## BaPdO3 (space group R-3, No. 148)
hybrid DFT (HSE06) results
ΔEf: -1.29 eV per atom

## ordered Si0.25Ge0.75TeI (space group P1, No. 1)
r2SCAN+D3(BJ) results
ΔEf: -0.28 eV per atom

## ordered Ba0.5Sr0.5PbO2 (space group Cmmm, No. 65)
DFT (PBEsol) results
ΔEf: -1.87 eV per atom

## ordered In0.25Ga0.25Al0.5P (space group P-4m2, No. 115)
PET-MAD-S 1.6 (machine-learned potential) results
ΔEf: -0.58 eV per atom